Computed values

Zr$_{2}$Ti$_{3}$Ge$_{4}$ (space group P2$_{1}$/c), (20-1) slab
functional: r2SCAN
WF: 4.03 eV

molybdenum diphosphide (MoP$_{2}$) (space group Cmc2$_{1}$), (010) slab
functional: r2SCAN
WF: 4.89 eV

Sr$_{2}$CuSi$_{3}$ (space group Fmmm), (111) slab
functional: r2SCAN
WF: 3.04 eV

Bi$_{6}$SbO$_{12}$ (space group R-3), (14-50) slab
functional: PBEsol
WF: 5.18 eV